* Co(CO)3(NO) adsorbed on fluorinated monoclinic HfO2(-111), with 18.3 F per nm², coverage 0.76 per nm², intact: RPBE-D3//r2SCAN+rVV10 (remark: not checked against measurements; the surface is metastable, as it has a lower form) adsorbate binding energy Eb (more negative = stronger binding) -0.43 eV
* amorphous Al2O3 with 7.2 OH per nm², surface Al atom (bonded to 5 O, and to N of the adsorbate; 1.9 Å below the adsorbate-free surface's top heavy atom) beside intact adsorbed pyridine, coverage 0.90 per nm²: PBEsol ΔSCF on r2SCAN+rVV10 geometries (remark: one small patch, and a learned potential made the glass; the surface is metastable, as it has a lower form) Al 2p3/2 core-level shift with respect to the substrate line 0.45 eV
* bare Ru(0001), F atom (bonded to 3 Ru of the surface; one of 3 alike) of reacted ClF3 (split into Cl (on Ru) and 3 × F (on Ru)), coverage 0.99 per nm²: PBEsol ΔSCF on r2SCAN+rVV10 geometries (remark: its lab check passed, but had no case like this; other products may be lower) F 1s core-electron binding energy (CEBE) from EF on a scale anchored to one measured line 683.34 eV
* SiF-covered Ir(111), supercell area of 1.03 nm²: rev-vdW-DF2 (remark: at best metastable in rev-vdW-DF2; lies above a mixture of thinner and denser layers in rev-vdW-DF2) mean energy of formation per adspecies at a surface density of 13.6 nm⁻², relative to HF(g), SiH4(g) and H2(g) -1.98 eV
* O2 adsorbed on the clean RuAl(110) surface, coverage 1.00 per nm², reacted: split into 2 × O (on Al and Ru), 1 O-O bond opened: vdW-DF2 (remark: the same calculation in r2SCAN+rVV10 missed its lab check; other products may be lower) reactive adsorption energy from the gas (negative if exothermic) -6.49 eV
* Si–O bond cleavage in Si(OH)F2-OSiH3 (SiO2 cluster model) by two HF molecules in aqueous solution, extra explicit H2O: 3, etchant: 1 mol/L, preassociated, mechanism: associative: r2SCAN-D4/SMD//B3LYP-D4 (remark: this method missed its lab check; the change with temperature is unreliable) decadic logarithm of the Eyring–Polanyi rate per bond in s⁻¹ at 80 °C with the pre-formed etchant complex at 1 mol dm⁻³ 6.8
* fluorine substituting for oxygen in amorphous indium gallium oxide with In:Ga = 1:2, O site, d(Ga–O) = 1.94, 1.97 Å and d(In–O) = 2.19 Å in the defect-free cell: HSE06 (relaxed in HSE06) (remark: a learned potential made the glass; not checked against measurements; one site in one model) reaction energy ΔE for V_O (charge 0) + ½F2 → filled site (charge +1) with EF at the conduction band minimum (negative if favourable) -4.96 eV, reaction energy ΔE for V_O (charge +2) + ½F2 → filled site (charge +1) with EF at the conduction band minimum (negative if favourable) -4.27 eV
* OH-terminated amorphous Ta2O5 (4.7 OH nm⁻²), tetrakis(dimethylamido)hafnium adsorbed on a full inhibitor layer of acetylacetone (enol) (bound by Hacac + OH* → C5H7O2* + H2O; 3.1 per nm²), less one molecule per cell,, surface cell area 1.27 nm²: optB88-vdW//r2SCAN+rVV10 (remark: not checked against measurements; one patch of a glass that a learned potential made; the slab has a lower form) adsorption energy for molecular (undissociated) adsorption, negative if favorable -1.05 eV
* AlMe3 adsorbed on bare GaAs(110), intact molecule, surface coverage 0.74 nm^-2: ωB97M-V//r2SCAN+rVV10 (remark: the same calculation in r2SCAN+rVV10 missed its lab check) adsorption energy referenced to ½ (AlMe3)2 -0.74 eV
* gas-phase reaction PtF5 → PtF4 + F: ωB97M(2)//PBE0-D3(BJ) (remark: not checked against measurements; spin-orbit coupling is treated only roughly) BDE at 298 K 134.3 kJ/mol
* the reaction CH2C(CH)NC(CH3)NC(CH2)CH2* → CH2C(CH2)NC(CH3)NCCH2* + CH* on Ni-terminated δ-Ni2Si(100) (axes b < a < c): rev-vdW-DF2 (remark: this method missed its lab check) activation barrier relative to the adsorbed reactant 1.44 eV
* amorphous form of InGaZnO4, O atom (neighbours Ga at 1.82 Å (which has 4 O), Ga at 1.84 Å (4 O), Zn at 2.05 Å (6 O); 2.88 Å from the defect) at an O vacancy (charge 0; the missing O was bonded to 2 Ga and 1 Zn; nearest metals Ga at 1.1 Å, Zn at 2.1 Å, Ga at 2.8 Å, Ga at 3.0 Å and Ga at 3.2 Å): LAK on r2SCAN geometries (remark: such values missed their lab check; a learned potential made the glass; the sign means little, as η is near 1) oxygen-17 quadrupolar coupling C_Q 5.23 MHz, electric field gradient asymmetry parameter 0.92
* V_O in the a-SiO2/Mo(110) stack (two Mo(110) electrodes, O excess of 1.8 nm⁻²), in a-SiO2, 6.1 Å from the outermost atomic plane of the electrode at interface 2, coordinated by 2 Si, 8.9×10¹³ cm⁻²: HSE06 (remark: one site in one model; includes a wider rearrangement of the stack; not checked against measurements) formation energy with the electron reservoir at the electrode Fermi level and O2 molecules as the atomic reservoir 4.87 eV, gettering energy of this site's O into interior interstitial sites of the electrode (negative = favorable) 4.26 eV
* SiF-covered Mo(321), supercell area of 1.11 nm²: rev-vdW-DF2 mean energy of formation per adspecies at a surface density of 11.7 nm⁻², relative to HF(g), SiH4(g) and H2(g) -2.42 eV
* atomic iodine overlayer on the molybdenum/nitrogen-terminated (001) facet of beta-phase Mo2N, supercell area of 1.08 nm²: rev-vdW-DF2 surface work function at 3.7 adsorbates/nm² 4.09 eV, mean Bader charge per adsorbate at 3.7 per nm² -0.41 e, surface work function at 4.6 adsorbates/nm² 4.14 eV, mean Bader charge per adsorbate at 4.6 per nm² -0.40 e, surface work function at 5.6 adsorbates/nm² 4.16 eV, mean Bader charge per adsorbate at 5.6 per nm² -0.40 e
* reaction Ni(iPr-dad)* → Ni(CH3CH(CH3)NCHCHNC(CH3)CH3)* + H* on Ni/Si-terminated NiSi(111), iPr-dad: 1,4-diisopropyl-1,4-diazabutadiene: r2SCAN+rVV10//rev-vdW-DF2 (remark: this method puts whole depositions too far uphill) surface reaction energy ΔE, each adsorbate in its own cell -0.24 eV
* attack of HF(aq) that breaks the Si–N bond of Si(NH2)2(OH)-NH2 (a cluster representing silicon nitride), 3 additional explicit water molecules, 1 M etchant, associative mechanism: r2SCAN-D4/SMD//B3LYP-D4 (remark: this method missed its lab check) free energy of the pre-reaction complex with respect to the isolated reactants at 25 °C -18.2 kJ/mol, Gibbs free energy change at 25 °C from the separated reactants to transition state 1 (Si-F bond-forming step) 6.2 kJ/mol, ΔG of the first intermediate (adduct) vs. separated reactants at 25 °C -54.6 kJ/mol, ΔG of the second intermediate vs. separated reactants (adduct, 25 °C) -54.0 kJ/mol, Gibbs free energy of TS2 (Si–N bond cleavage) relative to the separated reactants at 25 °C -37.4 kJ/mol, free energy of the product complex with respect to the isolated reactants at 25 °C -100.1 kJ/mol
* a-GaZnO (Ga:Zn = 1:1), O atom (bonded to 3 Zn; 2.93 Å from the defect) at an O vacancy holding one H (charge +1; as H on metal; the missing O was bonded to 1 Ga and 3 Zn; nearest metals Zn at 1.7 Å, Zn at 1.8 Å, Zn at 2.6 Å, Ga at 3.2 Å and Ga at 3.2 Å): LAK on r2SCAN geometries (remark: such values missed their lab check; a learned potential made the glass; includes a lasting rearrangement of the glass) oxygen-17 quadrupolar coupling C_Q 4.12 MHz
* Cu_2 cluster on the bare buckled-dimer Ge(100) surface in its p(2×2) cell, most favorable adsorption geometry found, cluster unreacted with the surface: r2SCAN+rVV10 (remark: this method missed its lab check; an atom lies within the surface) binding energy per atom relative to isolated adatoms (positive = bound) 0.39 eV, adatom detachment energy (one atom, final state an isolated adatom) 0.79 eV, E/atom above the bulk metal 0.70 eV, energy released per atom on forming the adsorbed cluster from free gas-phase atoms (positive if exothermic) 3.43 eV
* fcc Rh Σ7 (321)[-111] symmetrical tilt boundary containing C, one solute per 0.81 nm² of boundary area: RPBE (remark: only its sign in r2SCAN was checked against measurements) solute-induced change in the work of separation per solute atom in the Rice-Wang model, lowest-energy site on either fracture surface (negative = embrittling) -0.62 eV
* surface dissociation step CH3CH(CH3)CH3* + * → CH3CH(CH2)CH3* + H* on Al/Ir-terminated IrAl(110): RPBE//rev-vdW-DF2 apparent activation barrier, referenced to the gas-phase reactant 1.07 eV
* 180° domain wall on (010) in ferroelectric orthorhombic Pca2_1 Hf0.5Zr0.5O2 with Mg substituted for Hf at the wall, tetragonal distortion in antiphase across a Pbca-like boundary, polar layers not offset, cation planes alternating along the c axis, net charge -2, defect at nonpolar parent coordinates (0, 0, 0), 53 Å² of boundary per defect: r2SCAN+rVV10 d_min(Mg) at the lowest-energy domain-wall site 2.05 Å, Bader charge of Mg at its most stable site at the domain wall 1.78 e, minimum Mg bond length in the lower-energy domain 2.05 Å, Bader charge on Mg in the energetically favoured domain 1.78 e
* bulk antipolar orthorhombic (Pbca) Hf0.5Zr0.5O2: r2SCAN+rVV10 (remark: not checked against measurements) volume per cation 33.23 Å³, ΔE_tot w.r.t. the bulk P21/c phase 21.6 meV per cation
* a-InGaO (In:Ga = 1:1), O atom (bonded to 1 In and 2 Ga; 3.35 Å from the defect) at interstitial H (charge +1; as a hydroxyl; nearest metals In at 2.7 Å, In at 2.7 Å, In at 2.7 Å, Ga at 3.0 Å and In at 3.3 Å): r²SCAN (remark: such values missed their lab check; a learned potential made the glass) oxygen-17 quadrupolar coupling C_Q 4.71 MHz, electric field gradient asymmetry parameter 0.50
* Au (space group Fm-3m, #225), isolated 4.05 nm thick (111) slab, 17 ML thick: PBEsol on rescaled r2SCAN geometries (remark: not checked against measurements) excess energy with respect to bulk at 0 K 0.052 eV/atom, excess energy per unit nominal surface area at 0 K 0.98 J/m²
* solid C6H20N4Si (SMILES CN(C)N[Si](C)(C)NN(C)C), molecular crystal, sp. gr. P-1, Z(primitive) = 2: rev-vdW-DF2 mean Si–N bond distance 1.736 Å, mean Si–C bond distance 1.874 Å, shortest N···H contact between neighbouring molecules 2.23 Å, shortest C···H contact between neighbouring molecules 2.80 Å, smallest intermolecular H–H separation 2.31 Å
* electron-attachment-induced fragmentation of vapor-phase GeFI into GeF⁻ and neutral I: r2SCAN-D4//ωB97X-D3(BJ) (remark: not checked against measurements) thermochemical onset at 0 K 1.84 eV
* amorphous Ga-Zn oxide (Ga:Zn = 2:1), Ga atom (bonded to 4 O; to 5 O without the defect; 3.24 Å from the defect) at interstitial H (charge -1; as H on metal; nearest metals Ga at 1.6 Å, Ga at 2.1 Å, Ga at 2.9 Å, Zn at 3.1 Å and Zn at 3.2 Å): LAK on r2SCAN geometries (remark: such values missed their lab check; a learned potential made the glass; usually not the lowest form at this charge; includes a lasting rearrangement of the glass) NQCC C_Q for Ga-71 -25.0 MHz
* *Ta(NH2)Cl2 → *Ta(HCl)(NH)Cl on ε-TaN(10-11) (N-terminated): optB88-vdW//rev-vdW-DF2 (remark: this method puts whole depositions too far uphill) surface reaction energy ΔE, each adsorbate in its own cell 1.61 eV
* short-circuited NbN(111)/ZnO(0001)/NbN(111) capacitor with a wurtzite film and N-terminated electrodes, 8 cation planes thick, rock-salt NbN strained to fit the film, abrupt single-domain model, at the interface that the polarization points toward: r2SCAN+rVV10 (remark: not checked against measurements; an electrode reconstructed) interfacial Zn–N contact density (Zn in the film, N in the electrode) 11.1 per nm², smallest interatomic separation between film-side Zn and electrode-side N 1.99 Å, average Zn(film)–N(electrode) contact distance 1.99 Å
* reaction RuF(CO)4(g) → Ru(CO)4(g) + F(g): r2SCAN-D4//ωB97X-D3(BJ) (remark: not checked against measurements) bond dissociation energy (BDE) at 0 K 3.60 eV
* Dy2O3 (space group Ia-3), Mo on Dy's site, on the 8a site with 6 O neighbours at a mean 2.28 Å: r²SCAN Bader charge of the Mo atom in charge state +3 2.89 e, Bader charge of the Mo atom in charge state +2 2.60 e, Bader charge of the Mo atom in charge state +1 2.27 e, Bader charge of the Mo atom in charge state 0 1.87 e, Bader charge of the Mo atom in charge state -1 1.45 e